Calculated properties

DD-r²SCAN + one-dimensional multiphonon theory with HSE06 coupling gives the (O(N)–v(N)) defect complex in beta-silicon nitride (N sites with 3 Si ligands, mean bond length 1.73 Å, and 3 Si ligands, mean bond length 1.74 Å, net spin moment 0 μB when the charge is 0 and 1 μB when it is -1, metastable geometry at charge -1) (remark: from an extrapolated curve; such values missed their lab check badly, and real capture can be far faster) a direct NMP electron capture cross section, 300 K, charge state 0 of 3.1e-18 cm².

transition-state theory on rev-vdW-DF2//r²SCAN+rVV10 gives the reaction O-H* + O-SiI3* → (O)2SiI2* + HI (later ligand exchange; following O-H* + SiI4 → O-SiI3* + HI; the grafted Si is bonded to one O of the surface) on amorphous SiO2 with 4.1 OH/nm² (in-plane supercell area 1.45 nm²) (remark: r2SCAN+rVV10 missed its lab check on barriers; one patch of a glass that a learned potential made) a log10 of the rate coefficient for crossing the barrier, in s⁻¹, at 100 °C of -5.2, a log10 of the rate coefficient for crossing the barrier, in s⁻¹, at 200 °C of -1.7, a log10 of the rate coefficient for crossing the barrier, in s⁻¹, at 300 °C of 0.6 and a log10 of the rate coefficient for crossing the barrier, in s⁻¹, at 400 °C of 2.2.

r2SCAN predicts that a Ga atom (with a share of the trapped electrons; neighbours O at 1.87, 1.97 and 2.02 Å; nearest metal Ga at 2.54 Å; 1.78 Å from the defect) at an O vacancy holding one H (charge -1; as H on metal; the missing O was bonded to 2 Ga and 1 Zn; nearest metals Ga at 1.4 Å, Ga at 1.8 Å, Zn at 2.8 Å, Ga at 3.2 Å and Ga at 3.3 Å) in amorphous Ga-Zn-O with Ga:Zn = 5:1 (remark: not checked against measurements; a learned potential made the glass; metals trap two of the electrons; without the cell's charged background, about 0.2 eV higher per unit of positive charge; with the core hole its sign may differ) has an initial-state Ga 1s binding energy relative to the average for gallium in the defect-free film of 0.04 eV and a change in the atom's initial-state Ga 1s binding energy on introducing the defect of 0.07 eV.

B3LYP-D4/C-PCM predicts that the first-order saddle point in the aqueous H3O⁺ acid hydrolysis of the Ti-O bond of the Ti(OH)3-OTi(OH)3 cluster modelling TiO2 (no further explicit waters, etchant at 1 mol/L, hydrolysis; at this point: Ti-O breaks and H transfer) has a length of the Ti–O bond to the leaving group of 2.959 Å and an imaginary frequency (absolute value) of 52 cm⁻¹.

PBE0-D3(BJ)/SMD//B3LYP-D4 predicts that the aqueous-phase reaction SiH3-SiH3 + OH⁻ (Si–Si cleavage, Si cluster model) (4 additional explicit H₂O, etchant at 1 mol L⁻¹, associative reaction path) (remark: this method missed its lab check) has a relative Gibbs energy of the pre-reactive complex (25 °C, separated reactants as zero) of 29.1 kJ mol⁻¹, a ΔG_TS1 relative to the sum of the isolated reactants (Si–O bond making, T = 25 °C) of 45.8 kJ mol⁻¹, a Gibbs free energy of the first intermediate (adduct) relative to the separated reactants at 25 °C of 36.7 kJ mol⁻¹, a G(TS2) − G(separated reactants) for the Si–Si bond-breaking step at 25 °C of 49.5 kJ mol⁻¹, a Gibbs free energy of the second intermediate (bond cleaved, new group on the central atom) relative to the separated reactants at 25 °C of 32.9 kJ mol⁻¹ and a free energy of the third activated complex (H transfer) relative to the sum of the individual reactant free energies at 25 °C of 30.2 kJ mol⁻¹.

DD-r²SCAN predicts that an O(i) center in monoclinic zirconia (M_tot = 0 μ_B at q = 0, M_tot = 1 μ_B at q = -1) (remark: a lower electronic state was found; one charge is never the lowest (negative U); such values missed their lab check) has a relaxation energy in charge state 0, from the equilibrium geometry of charge state -1 of 3.02 eV.

r²SCAN on HSE06 geometries predicts that B on Si's site next to Y on Hf's site in HfSiO4 (space group I41/amd) (charge -1, spin 1/2, about Cs symmetry, nucleus: Si with 4 O at 1.62 to 1.63 Å, 4.84 Å from the atom with the most spin) (remark: the isotropic part lacks core polarization) has an isotropic HFCC of ²⁹Si of 1.35 MHz and an A_dip(²⁹Si) (A∥ = A_iso + 2A_dip) of -0.33 MHz.

r²SCAN+rVV10 gives the reaction 1/2 Br2(g) → Br(surface) on Br adsorbed on clean ZrN(100), coverage 7.2 nm⁻² (0.84 nm² slab cell) (remark: not checked against measurements) an average ΔE of reaction over the coverage range from zero to the present coverage of -2.72 eV and a mean energy change of the reaction on going from 4.8 nm⁻² to this coverage of -2.24 eV.

rev-vdW-DF2 predicts that Si/Ti-terminated C54-TiSi2(131) with one Si atom 4.6 Å below the surface replaced by Mg (indexed with a < b < c) (remark: this method missed its lab check on pure metals) has a substitution energy of Mg for Si relative to bulk Mg and bulk Si of 1.52 eV.

rev-vdW-DF2 predicts that the reaction Cu(P(CH3)3)(Cp)* → Cu(cyclo[CCHCHCHCH])(P(CH3)3)* + H* on Al-terminated θ-CuAl2(001) precovered with 6.0 C2H5 per nm² (slab cell with a surface area of 1.83 nm²) (remark: this method missed its lab check on clean surfaces' barriers; the barrier may be too high, as the path starts above the reactants' lowest state; the surface itself rearranges; the layer rearranges into a higher form than its reference, and a lower one may exist; the search may have missed a lower arrangement of the layer) has an apparent activation barrier, referenced to the gas-phase reactant of 2.41 eV.

r²SCAN + T-matrix and Boltzmann transport gives Cr on Zn's site in wurtzite ZnO (space group P63mc) (charge +2, 2 unpaired electrons, no free-carrier scattering, 1e20 defects/cm³) (remark: this method missed its lab check on dopants that give free carriers; the defect's scattering is probably a little low; leaves out scattering by the defect's spin or reorientation) a mean inverse phonon lifetime at 1.5 THz from defect-induced force-constant changes alone of 1.3 ns⁻¹, a mean inverse phonon lifetime at 2 THz from defect-induced force-constant changes alone of 4.5 ns⁻¹, a mean inverse phonon lifetime at 3 THz from defect-induced force-constant changes alone of 47 ns⁻¹ and a mean inverse phonon lifetime at 4 THz from defect-induced force-constant changes alone of 55 ns⁻¹.

r²SCAN on r²SCAN+rVV10 geometries gives an N atom (bonded to 2 C and Si) of intact adsorbed SiMe2(NMe2)2 on pristine InP (110) facet (surface coverage 0.68 nm⁻²) a N Bader charge (ground state) of -1.58 e, a N Bader charge (core-hole state, incl. hole charge) of -1.34 e and a Bader electrons gained by the adsorbate upon core-hole creation (overestimates the charge transfer) of 0.11.

harmonic transition-state theory on optB88-vdW//rev-vdW-DF2 gives the reaction HCOOH* → CHOH* + O* on Rh(211) precovered with 2.8 CH2CHCH2 per nm² (1.07 nm² cell) (remark: the same calculation in rev-vdW-DF2 missed its lab check on clean surfaces' barriers; the layer rearranges into a higher form than its reference, and a lower one may exist; the barrier may be too high, as the path starts above the reactants' lowest state) a log10 of the site-normalized backward rate constant in s⁻¹ at unit coverages, 300 °C of 4.5.

r²SCAN+rVV10 predicts that the etch step HCl(g) → Cl (on 1 Ti) + H (on 1 O), with the surface's Ti-F formed (HCl splitting its H-Cl bond, starting over Ti and O) on fluorinated anatase TiO2(001), with 4.7 terminal F per nm² (1.28 nm² cell) has a TS Bader partial charge on the reacting Ti atom of 2.34 e, a TS Bader partial charge on the reacting O atom of -1.11 e, a TS Bader partial charge on the reacting Cl atom of -0.43 e and a TS Bader partial charge on the reacting H atom of 0.45 e.

PW6B95-D3(BJ)//ωB97X-D3(BJ) predicts that the gas-phase reaction (C5H5)Rh(CH2CHCHCH2) + HBr → Rh(CH2CHCHCH2)Br + cyclopentadiene (remark: the same calculation in ωB97M-V missed its lab check on activation energies; the saddle lies below the separated products) has an enthalpy of the singlet transition state relative to the separated reactants at 298 K of 74.3 kJ mol⁻¹.

HSE06-D3(BJ)//r²SCAN+rVV10 predicts that the etch step (*Si)3CH + OH(g) → (*Si)3C• + H2O(g) (OH• taking H) on H-saturated 4H-SiC(000-1), where each top C atom holds one H (0.98 nm² slab cell) (remark: not checked against measurements; its electronic state is in doubt; on the hexagonally stacked one of this polytype's two terraces; the gas has taken charge in one state, which semilocal DFT tends to put too low) has an energy of adsorption before the reaction step (negative if bound) of -0.08 eV.

r²SCAN+rVV10//rev-vdW-DF2 gives the reaction Pt(MeCp)(CH3)3* → Pt(cyclo[C(CH2)CHCHCHCH])(CH3)3* + H* on Pt(111) (remark: the same calculation in rev-vdW-DF2 missed its lab check) an activation energy (Ea) relative to the adsorbed reactant state of 0.84 eV and an apparent activation barrier, referenced to the gas-phase reactant of -1.03 eV.

HSE06 on r²SCAN geometries gives an O atom (bonded to 2 In and 2 Zn; 3.67 Å from the defect) at an O vacancy holding one H (charge -1; as H on metal; the missing O was bonded to 2 In and 2 Zn; nearest metals Zn at 1.8 Å, In at 1.9 Å, In at 1.9 Å, Zn at 2.5 Å and Zn at 3.1 Å) in amorphous oxide with a metal composition of In:Ga:Zn = 5:1:6 (remark: such values missed their lab check; a learned potential made the glass; the structure isn't a minimum in HSE06; metals trap two of the electrons, and in HSE06 such forms are almost never as stable as charge +1) a C_Q(¹⁷O) of 3.11 MHz.

PBEsol predicts that the band of the antisymmetric deformation of CH3 bonded to O (2 modes per cell) at the reacting site before the step OMe* → O* + CH3* (earlier: OMe is adsorbed alone) on bare Ru(0001) (1.0 nm² cell) (remark: not checked against measurements) has an IIR per cell (E ⊥ surface) of 0.0 km/mol.

rev-vdW-DF2 gives the bond-breaking step CH3NC(CH2)N* → CH2CN* + CH3N* on η2-CuAl(001) (b < c < a) terminated in Al/Cu (remark: the barrier may be too low, as DFT didn't follow the whole path) a breaking C-N bond distance at the TS of 2.38 Å, an imaginary frequency of the transition state (magnitude, rigid slab) of 156 cm⁻¹, a net charge on the adsorbate at the saddle point (Bader partitioning) of -2.10 e and a ZPVE correction to the forward barrier height of -0.11 eV.

HSE06 ΔSCF on r²SCAN+rVV10 geometries gives a C atom (in a molecule with no bond to the surface; bonded to 2 H, C and P) of intact adsorbed BuPO3H2 on hydroxylated α-Al2O3(0001), with 15.3 bridging OH per nm² (coverage 0.73 per nm²) (remark: its lab check passed, but had no case like this) a C 1s binding energy (referenced to the vacuum level of the adsorbate-free surface, calibrated to one measured line) of 289.62 eV.

r2SCAN predicts that an O atom (bonded to 1 Ga and 3 Zn; 2.96 Å from the defect) at an O vacancy with one H 3.6 Å away (charge -1; as H on metal; the missing O was bonded to 4 Zn; the metals nearest to the vacant site are Zn at 1.6 Å, In at 1.6 Å, Zn at 1.9 Å, Zn at 3.3 Å and Zn at 3.5 Å) in amorphous oxide with a metal composition of In:Ga:Zn = 1:3:6 (remark: not checked against measurements; a learned potential made the glass; metals trap two of the electrons, and in HSE06 such forms are almost never as stable as charge +1; without the cell's charged background, about 0.2 eV higher per unit of positive charge; with the core hole its sign may differ) has an initial-state O 1s binding energy relative to the average for oxygen in the defect-free film of 0.42 eV and a change in the atom's initial-state O 1s binding energy on introducing the defect of 0.05 eV.

a mean-field microkinetic model on RPBE//rev-vdW-DF2 (worse than guessing on published processes) gives an AB-type thermal ALD process for Ir on Ir(211) (A = Ir(cod)Cp, B = NH3) (doses: 10 Pa for 2 s then 100 Pa for 10 s, with 5 s purges, cod: 1,5-cyclooctadiene) (remark: this model missed its lab check; every site acts as a step edge in the model; the precursor already loosens a ligand as it lands; the model has no sink for the precursor's carbon, so any that stays limits growth; self-limited growth) a net areal density of Ir atoms added per cycle at 300 °C of 0.46 atoms/nm² and a net areal density of Ir atoms added per cycle at 400 °C of 0.25 atoms/nm².

PBEsol predicts that In diffusing interstitially in zinc-blende ZnS (path: the lowest for long-range travel, charge +1) (remark: not checked against measurements) has a migration barrier Em of 0.32 eV.